Simulation summary

| Formula | Theory | Remark | Adsorption energy (negative if bound) [eV] |
|---|---|---|---|
| BH3* on Rh(100) | rev-vdW-DF2 | this method missed its lab check | -2.87 |